## ZnIn2SnSb4 in I-42m, holes
HSE06 + SOC results
max. power factor/τ (Seebeck magnitude ≥ 100 μV/K, T = 900 K): 25 ×10¹⁰ W/(m K² s)